Computed values

transition-state theory on optB88-vdW//r2SCAN+rVV10 predicts that the reaction [C2F3O2]* + Ru(EtCp)2 → EtCp* + [C2F3O2]Ru(EtCp) (Ru(EtCp)2 = bis(ethylcyclopentadienyl)ruthenium) at a full inhibitor layer of CF3COOH (bound by CF3COOH + OH* → C2O2F3* + H2O; 3.4 per nm²) on amorphous SiO2 film surface with an areal OH density of 4.1/nm² (1.45 nm² surface unit cell, gas-phase pressure of 10 Pa) (remark: not checked against measurements; crowded by its periodic images; from a constrained structure, not a true saddle; one patch of a glass that a learned potential made; the slab has a lower form; with estimated vibrations) has a Arrhenius activation energy of the reaction from the adsorbed state (250 °C) of 3.20 eV and a log10 of the rate constant of the reaction from the adsorbed state in s⁻¹ (250 °C) of -19.7.

RPBE on rescaled r2SCAN geometries gives the W_Al + O_i defect complex in aluminum (Al) [No. 225] (pair at 2.18 Å in a cell of 108 lattice sites, no bridging host atoms, 3 Al in the first shell of O) (remark: not checked against measurements; takes r2SCAN's k-mesh correction, which is too large for this functional) a binding energy (positive if they attract) of -0.692 eV.

rev-vdW-DF2 gives the reaction of adsorbed H2 with adsorbed F to give adsorbed HF and adsorbed H on the Si-terminated (110) surface of Mo3Si (remark: not checked against measurements) a reaction energy (each species adsorbed separately) of 1.24 eV.

r2SCAN ΔSCF predicts that a hydrogen interstitial next to an oxygen self-interstitial in monoclinic zirconium oxide [No. 14] (charge +1, on the O site with 3 Zr at 2.05 to 2.16 Å, atom: Zr with 8 O at 2.08 to 2.29 Å, 2.2 Å from the defect) (remark: such values missed their lab check, which had only other elements) has a core-level Zr 3d binding-energy shift (relative to the perfect crystal) of 0.39 eV, an initial-state part of the Zr 3d shift (relative to the perfect crystal) of 0.42 eV and a final-state (screening) part of the Zr 3d shift (relative to the perfect crystal) of -0.03 eV.

DFT-LDA gives orthorhombic Pca2_1 Hf0.5Zr0.5O2 with Y and Ti on 12.5% and 6.25% of the cation sites and compensating V_O on 3.12% of the O sites (zero external stress, single Hf13Zr13Y4Ti2O62 SQS cell, concerted ferroelectric switching by O migration across the cation layers via Pbcm) (remark: the same calculation in r2SCAN+rVV10 missed its lab check; real films switch at far lower fields) an intrinsic coercive field from the path's steepest slope (forward) of 17.3 MV/cm and an intrinsic coercive field from the path's steepest slope (backward) of 22.8 MV/cm.

HSE06 (partly with r2SCAN force constants) + T-matrix and Boltzmann transport predicts that Rh on C's site in 4H-SiC [P63mc] (4H polytype, quasi-cubic (k) C site, charge +1, no free-carrier scattering, averaged over directions) (remark: the same calculation in r2SCAN missed its lab check on dopants that give free carriers; the defect's scattering is probably a little low; from a small supercell, whose images affect the defect strongly) has a threshold defect concentration (lowering the lattice thermal conductivity at 300 K by 10%) of 1.2e+18 cm⁻³ and a threshold defect concentration (lowering the lattice thermal conductivity at 300 K by 50%) of 2.9e+19 cm⁻³.

transition-state theory on HSE06-D3(BJ)//r2SCAN+rVV10 with a ωB97M-V cluster correction predicts that the etch step (*Si)SiF3 + HF(g) + H2O(g) → *SiH + H2O(g) + SiF4(g) (HF breaking the last Si-Si back bond, with H2O as the proton's relay) on Si(111), with one H on each top Si atom (1.15 nm² cell) (remark: r2SCAN+rVV10 missed its lab check on barriers; a lower path may exist) has a log10 of the rate constant of crossing the barrier in s⁻¹ (from the adsorbed state, 25 °C) of -16.5, a log10 of the rate constant of crossing the barrier in s⁻¹ (from the adsorbed state, 250 °C) of -4.9 and a log10 of the rate constant of crossing the barrier in s⁻¹ (from the adsorbed state, 600 °C) of 1.2.

CCSD(T)//ωB97X-D3(BJ) predicts that the gas-phase dissociative electron attachment e⁻ + GeH2MeCl → GeH2Me⁻ + Cl (remark: not checked against measurements) has a thermochemical threshold energy at 0 K of 2.83 eV.

optB88-vdW//rev-vdW-DF2 predicts that Ru(acac)2* → Ru(CH3C(O)CHC(CH2)O)(acac)* + H* on Ru(10-15) (acac: acetylacetonate) (remark: this method puts whole depositions too far uphill) has a reaction energy (each species adsorbed separately) of -0.63 eV.

harmonic transition-state theory on r2SCAN+rVV10//rev-vdW-DF2 predicts that SiHCl* -> SiCl* + H* on RhSi(011) with the MnP structure, Si-terminated, in the b < a < c setting (remark: the same calculation in rev-vdW-DF2 missed its lab check on barriers) has a log10 of the forward rate constant in s⁻¹ (200 °C) of 8.0, a log10 of the forward rate constant in s⁻¹ (300 °C) of 8.9, a log10 of the forward rate constant in s⁻¹ (400 °C) of 9.5 and a log10 of the backward rate constant in s⁻¹ (300 °C, per site at unit coverages) of 9.4.

ωB97M-V//ωB97X-D3(BJ) predicts that the gas-phase reaction MoOCl4 + SiF(OH)(OSiH3)2 → Mo(OSiF(OSiH3)2)(OH)Cl4 (second reactant: a molecular model of a silanol beside a fluoride; surface modeled: silica) (remark: not checked against measurements) has a reaction enthalpy at 298 K of 44.8 kJ/mol, a Gibbs energy of reaction at 100 °C and 1 bar of 122.7 kJ/mol, a Gibbs energy of reaction at 200 °C and 1 bar of 143.5 kJ/mol, a Gibbs energy of reaction at 300 °C and 1 bar of 164.1 kJ/mol and a Gibbs energy of reaction at 400 °C and 1 bar of 184.4 kJ/mol.

scalar-relativistic r2SCAN gives a pair of neutral H and Cs atoms in vacuum (lowest electronic state found, classical scattering, repulsive part of the potential, H projectile on a stationary Cs target, lab-frame energy) (remark: not checked against measurements) a nuclear stopping cross section (at 101 eV) of 2.11 eV Å², a nuclear stopping cross section (at 302 eV) of 2.80 eV Å², a nuclear stopping cross section (at 1008 eV) of 3.33 eV Å² and a nuclear stopping cross section (at 3023 eV) of 3.23 eV Å².

rev-vdW-DF2 on r2SCAN+rVV10 geometries predicts that the reaction Si-N + HF → Si-F + H-N of one molecule with one Si-N bond in hydrogenated amorphous silicon carbonitride (SiCN:H) with 39% H (modelled as Si36N22C28H54) (at one 1.76 Å bond picked for a low transition state, with the attacked Si bonded to 1 H, 1 N and 2 C, and the leaving N to 3 Si at angles of 106° and 117° to the bond) (remark: not checked against measurements; the glass is a bond-switching model) has an energy of the molecule beside the bond before it reacts (relative to the free gas and the empty glass) of -0.43 eV.

transition-state theory on r2SCAN+rVV10 gives (ethylcyclopentadienyl)(pyrrolyl)ruthenium adsorbed on amorphous HfO2 film surface with an areal OH density of 6.7/nm² (simulation cell cross-section 1.19 nm²) (remark: not checked against measurements; one patch of a glass that a learned potential made) a Arrhenius activation energy of molecular desorption (250 °C) of 1.77 eV, a log10 of the prefactor of molecular desorption in s⁻¹ (250 °C) of 18.7, a log10 of the rate constant of molecular desorption in s⁻¹ (150 °C) of -2.4, a log10 of the rate constant of molecular desorption in s⁻¹ (250 °C) of 1.6, a log10 of the rate constant of molecular desorption in s⁻¹ (350 °C) of 4.4 and a log10 of the rate constant of molecular desorption in s⁻¹ (450 °C) of 6.3.

PBE0-D3(BJ)//ωB97X-D3(BJ) predicts that the gas-phase ion-pair formation e⁻ + Et2O → CH3CH2OCH2⁺ + CH3⁻ + e⁻ (parent molecule: diethyl ether) (remark: not checked against measurements) has a thermochemical threshold energy at 0 K of 10.53 eV.

DFT (PBEsol) gives antipolar Hf0.5Zr0.5O2 (orthorhombic, Pbca, No. 61) with cation-site occupancies of 12.5% Al and 6.25% Ce and a compensating O-site vacancy fraction of 3.12% (relaxed lattice parameters and positions (zero stress), one Hf13Zr13Al4Ce2O62 SQS, no configurational averaging) (remark: not checked against measurements) an energy relative to the polar Pca21 phase of 0.2 meV per formula unit.

r2SCAN-D4/SMD//B3LYP-D4 predicts that the aqueous cleavage of the Si-O bond of Si(OH)3-OSO2OH (a cluster model of SiO2 in sulfuric acid) by OH⁻ (with 3 extra explicit water molecules and 1 M etchant, via an associative route) (remark: this method missed its lab check) has a Gibbs energy of the reactant complex relative to the separated reactants (25 °C) of -137.6 kJ/mol, a Gibbs energy of the first transition state relative to the separated reactants (Si-O forms, 25 °C) of -97.1 kJ/mol, a Gibbs energy of the intermediate relative to the separated reactants (adduct, 25 °C) of -109.2 kJ/mol, a Gibbs energy of the second transition state relative to the separated reactants (Si-O breaks and 2 H transfers, 25 °C) of -105.9 kJ/mol and a Gibbs energy of the product complex relative to the separated reactants (25 °C) of -148.0 kJ/mol.

transition-state theory on ωB97M-V//r2SCAN+rVV10 gives the reaction OH* + BuSH → SBu* + H2O (BuSH = butanethiol) on (0001) facet of wurtzite-type ZnO bearing 5.6 bridging hydroxyl (OH) groups per square nanometer (1.08 nm² surface unit cell, gas-phase pressure of 10 Pa) (remark: not checked against measurements; an upper limit; the polar slab has an unscreened field; with estimated vibrations) a Arrhenius activation energy of desorption of the gaseous product (250 °C) of 1.01 eV and a log10 of the rate constant of desorption of the gaseous product in s⁻¹ (250 °C) of 6.1.

RPBE predicts that an unsaturated bond on a Si atom bonded to three C atoms, close to the interface of Al2O3 on 4H-SiC(0001) (0.8 Å into the 4H-SiC from interface 1, the Si face, (0001), of 4H-SiC against Al2O3, total charge 0, reaction: Si• + H2O → Si-OH + H) (remark: one path at one site in one model; an end point may not be fully relaxed; more than one step, with one saddle converged; not checked against measurements) has an energy of the transition state relative to the neutral dangling bond alone and H2O in the gas of 0.57 eV.

DFT-LDA gives Tb-doped tetragonal (P42/nmc) ZrO2 with Tb on 6.25% of cation sites and compensating vacancies on 1.56% of O sites (relaxed lattice parameters and positions (zero stress), one Zr30Tb2O63 SQS, no configurational averaging) (remark: not checked against measurements) a shortest edge of the pseudocubic cell of 5.048 Å, a middle edge of the pseudocubic cell of 5.058 Å and a longest edge of the pseudocubic cell of 5.098 Å.

r2SCAN with semicore states predicts that a Ga atom (bonded to 5 O at 1.92 to 2.04 Å) in amorphous InGaZnO4 cooled from the melt at 270 K/ps (defect-free, melt-quenched sample 7) (remark: such values missed their lab check; a learned potential made the glass) has a quadrupole coupling C_Q of ⁷¹Ga of 17.9 MHz.

B2GP-PLYP-D3(BJ)//ωB97X-D3(BJ) gives the gas-phase dissociative ionization e⁻ + SiF3(OPh) → SiF3⁺ + OPh + 2 e⁻ (remark: not checked against measurements; spin-contaminated) a thermochemical threshold energy at 0 K of 13.82 eV.

r2SCAN molecular dynamics gives the recoil ejection of O from the surface of initially bare TiN(100), then modified (N replaced by 2 O: 1.4 per nm²) (kick along the outward normal to the O atom, which has 1 O-Ti bond to the surface and is outermost, 0.71 nm² cell at 0 K, one trajectory after a recoil of 8.362 eV) a rise of the O (at 5.7 fs) of 0.53 Å, a rise of the O (at 13.02 fs) of 1.06 Å, a rise of the O (at 20.68 fs) of 1.50 Å, a rise of the O (at 32.07 fs) of 2.03 Å, a rise of the O (at 46.01 fs) of 2.56 Å and a rise of the O (at 59.14 fs) of 3.01 Å.

r2SCAN meta-GGA gives an interstitial O2 molecule in a-InZnO with In:Zn = 5:1 (averaged over sites lining the voids) (remark: a learned potential made the glass; not checked against measurements, and a related check on crystals missed) an effective correlation energy U of 0.31 eV.